Calculated properties

We ran r²SCAN on the neutral O interstitial in MoN₂Nb (P3m1) (relative to the pure elements, supercell of 32 atoms) (remark: doubtful: it includes the strain energy of another functional's geometry) and found that its formation energy is 3.60 eV. We ran PET-OMat-S (machine-learned potential) on a neutral Cu vacancy in half-Heusler CuMgSn (relative to the pure elements, supercell of 24 atoms) and found that its formation energy is 0.81 eV. When a neutral Se antisite on the Bi site (site 6 of 6) in Bi₃Se₂Te (P3m1) (relative to the pure elements, supercell of 36 atoms) is calculated with r2SCAN+D4 (remark: doubtful: it includes the strain energy of another functional's geometry), the formation energy is 2.00 eV. We ran LDA on a neutral Si vacancy (next to 1 Ge and 3 Si) in GeSi3 (Pmn21) (32-atom cell, Si-rich) and found that its formation energy is 3.61 eV. When a neutral Zr vacancy in HZO (Pc) (relative to the pure elements, supercell of 24 atoms) is calculated with MACE-MPA-0+D3(BJ) (machine-learned potential), the formation energy is 15.68 eV. We ran PBE on a neutral W vacancy in C₄NbTa₂W (P3m1) (relative to the pure elements, supercell of 32 atoms) (remark: doubtful: it includes the strain energy of another functional's geometry) and found that its formation energy is 3.28 eV. When a neutral Ru vacancy in GeRu (Pm3̄m) (supercell of 32 atoms, under ruthenium-rich conditions) is calculated with PET-OMat-S+D3(BJ) (machine-learned potential), the formation energy is 1.66 eV. When a neutral Si vacancy (next to 6 Pd and 3 Pt) in PtPdSi (P31m) (27-atom cell, from the pure elements) is calculated with PET-OMat-S (machine-learned potential), the formation energy is 2.48 eV. When a neutral Co antisite on the Si site (10-fold site) in CoNiSi₄ (R3̄m) (relative to the pure elements, supercell of 24 atoms) is calculated with LDA, the formation energy is 1.29 eV. When a neutral Na vacancy in MgNa₂Sn (P6₃/mmc) ((0001) biaxial strain ε = +1.5%, 32-atom cell, relative to the pure elements) is calculated with TPSS (remark: doubtful: it includes the strain energy of another functional's geometry), the formation energy is 0.79 eV. When a neutral C antisite on the N site in CNZr₃ (R3̄) (relative to the pure elements, supercell of 30 atoms) is calculated with PET-OMat-S (machine-learned potential), the formation energy is 1.99 eV. When a neutral Ni antisite on the Al site in Al₂NiRh (P4/mmm) (relative to the pure elements, supercell of 32 atoms) is calculated with PBEsol, the formation energy is 1.42 eV.